1. BaSc$_{2}$F$_{8}$ [C2]: r2SCAN+rVV10 K$_{0}$ 46 GPa
2. Ag2CdSiSeS3 [Cm]: r²SCAN shear modulus μ 16 GPa, Young's modulus 45 GPa